Calculated properties

YIn5AlN7 (space group R3m)
functional: GGA-PBEsol
volume: 12.2 Å³ per atom